Computed values

Formula; Symmetry; Method; Result; lab value
NaAuGa; P-62m; DFT (r2SCAN); theoretical band gap 0.00 eV; -
HfSnO4; P-4m2; hybrid DFT (HSE06); net moment 0.00 μB/atom; -
CaNi2CoO6; C2/m; DFT (r2SCAN); net moment 0.00 μB/atom; -
P6S3; C2/c; r²SCAN+D4; energy of formation 0.15 eV/atom; P4S2 (phase not stated): formation enthalpy -104 kJ/mol (298 K)
SrMnSbF; P4/nmm; r²SCAN, by a search for non-collinear orders; net moment with spins free to turn 0.00 μB per formula unit; -
LaYS2I2; P2/c; r²SCAN+rVV10; volume 36.1 Å³/atom; -
NaHP2O6; Cc; PET-MAD, harmonic (on a structure that the potential relaxed and DFT didn't); "lowest optical phonon at Γ (negative if imaginary) by a learned potential -396 cm⁻¹; highest phonon at Γ without the LO shift by a learned potential 1616 cm⁻¹; lowest phonon among the waves that double the cell (negative if imaginary) by a learned potential -441 cm⁻¹; most imaginary phonon (negative, or 0 if there is none) by a learned potential -441 cm⁻¹; top of the phonon spectrum by a learned potential 1659 cm⁻¹"; -
Li3La3Bi4; I-43d; DFT (PBE); energy of formation -0.75 eV/atom; -
IrSiAs; Pmn21; DFT (r2SCAN); "density 10.03 g/cm³; cohesive energy 5.40 eV/atom; states at Fermi level 0.02 per eV per atom"; -
Ti2GaN; P63/mmc; DFT (PBE); net moment 0.00 μB/atom; -
K2InCl3; Cmmm; hybrid DFT (HSE06); theoretical band gap 3.97 eV; -
TiF3; Pm; r²SCAN+U; energy of formation -3.49 eV/atom; TiF3 (R-3c): formation enthalpy -1435 kJ/mol (298 K)